First-principles data

| crystal | space group | system | functional | largest host-atom relaxation distance [Å] |
|---|---|---|---|---|
| MoWTaN3 | P3m1, trigonal | neutral C interstitial (C_i), periodic cell with 24 atoms | PBEsol | 0.537 |
| boron nitride (BN) | Cmc2_1, orthorhombic | neutral B self-interstitial (B_i), (11-20)-oriented, in-plane biaxial strain of +1%, supercell size 32 atoms | PBEsol | 0.732 |
| TaSiC2 | P63mc | neutral C interstitial, 32-atom cell | PBE | 0.410 |
| SnSTe | P3m1, trigonal | neutral H interstitial (H_i), periodic cell with 24 atoms | PBE+D3(BJ) | 0.171 |
| α-tin monoxide | P4/nmm, tetragonal | neutral Sn self-interstitial (Sn_i), periodic cell with 32 atoms | r²SCAN+rVV10 | 0.950 |
| cadmium oxide (CdO) | P4_2/mnm, tetragonal | neutral O self-interstitial (O_i), periodic cell with 32 atoms | r²SCAN | 0.853 |
| calcite-type indium borate | - | neutral H interstitial (H_i), periodic cell with 40 atoms | PBE | 0.269 |
| Pt4GeSi3 | Pmc21 | neutral Pt interstitial, 32-atom cell | PBE | 0.514 |
| Zr2TiHfSi4O16 | C2, monoclinic | neutral O vacancy (V_O) (site 3 of 8), periodic cell with 24 atoms | PBE | 0.219 |
| BiSbSeTe2 | R3m, rhombohedral | neutral Te self-interstitial (Te_i), periodic cell with 35 atoms | PBE+D3(BJ) | 1.182 |
| L10 NiFe | P4/mmm | neutral O interstitial, 32-atom cell | PBEsol | 0.127 |
| Ga3ScC3 | P6_3/mmc, hexagonal | neutral H interstitial (H_i), periodic cell with 56 atoms | PBE | 0.138 |
| K3TaNb2O9 | Amm2 | neutral H interstitial, 30-atom cell | r²SCAN | 0.275 |
| stannite Cu2CdSnS4 | I-42m | neutral Sn interstitial, 32-atom cell | PBEsol | 1.907 |
| Ta4C3 | R3m, rhombohedral | neutral O interstitial (O_i), periodic cell with 28 atoms | r²SCAN | 0.069 |
| GaInN2 | P-4m2, tetragonal | neutral N self-interstitial (N_i), periodic cell with 32 atoms | PBEsol | 0.730 |
| diniobium carbide (Nb2C) | P-3m1, trigonal | neutral H interstitial (H_i), (0001)-oriented, in-plane biaxial strain of -1%, supercell size 27 atoms | PBEsol | 0.025 |
| PtTe | R-3m | neutral Te interstitial, 28-atom cell | PBEsol | 2.200 |
| AlGaP2 | P-4m2, tetragonal | neutral P self-interstitial (P_i), periodic cell with 32 atoms | PBEsol | 1.117 |
| C15 CaAl2 | Fd-3m | neutral N interstitial, 24-atom cell | r²SCAN | 0.194 |
| Mg4GeSiO8 | P3m1 | neutral O interstitial, 28-atom cell | PBE | 0.873 |
| PbGeO4 | Cmmm, orthorhombic | neutral O vacancy (V_O) (3-fold site), periodic cell with 24 atoms | PBE | 0.266 |
| Nb2SC MAX phase | P6_3/mmc, hexagonal | neutral C self-interstitial (C_i), periodic cell with 32 atoms | PBEsol | 0.690 |
| yttrium orthoaluminate (YAlO3) | Imma, orthorhombic | neutral Li interstitial (Li_i), periodic cell with 40 atoms | r²SCAN | 0.440 |